At the rev-vdW-DF2 level, pyrrole adsorbed on bare cubic TaN(100), distorted (coverage 0.65 per nm², intact) (remark: the thin slab distorts; the surface is metastable, as it has a lower form) shows a closest bonding distance of adsorbate C to surface Ta of 2.30 Å.